First-principles data

Formula & Space group & System & Method & Remark & Result \\
\hline
α-Al2O3 & R-3c & Na_Al, net spin 1 μB at charge -1 and 0 μB at charge -2 & r²SCAN & less sure for a partly filled level; from an extrapolated curve; such barriers missed their lab check, and real ones can be far lower & classical capture barrier from the configuration-coordinate curves (hole capture at charge -2) 0.07 eV \\
alpha-quartz SiO2 & P3221 & Va_O–Va_Si center, in its lowest form at each charge & HSE06 & depends on the cell's size; the supercell may bias an open shell's anisotropy; not checked against measurements & transition level above the valence band top at a hydrostatic volume change of -1.5% (-1/-2) 4.198 eV; transition level above the valence band top at -1% strain under uniaxial stress along [100] in the most favourable orientation (-1/-2) 4.076 eV; transition level above the valence band top at +1% strain under uniaxial stress along [100] in the most favourable orientation (-1/-2) 4.492 eV \\
H-passivated 4H-SiC(000-1), one H per surface C, after H→I exchange of 3.1 atoms per nm² & - & 0.98 nm² cell & HSE06//r2SCAN+rVV10 & on the hexagonally stacked one of this polytype's two terraces; r2SCAN+rVV10 missed its lab check on level shifts & highest occupied level of the slab's upper half (relative to vacuum) -5.53 eV; lowest unoccupied level of the slab's upper half (relative to vacuum) -2.18 eV \\
wurtzite AlN & - & Si_Al–Va_N center, charge -1, spin 1/2, about Cs symmetry, nucleus: Al with 3 N at 2.00 to 2.01 Å, with the most spin & DD-PBE0 on HSE06 geometries & - & quadrupole coupling eQVzz/h of ²⁷Al 5.75 MHz; net spin on the atom (in its Voronoi cell) 0.215 electrons \\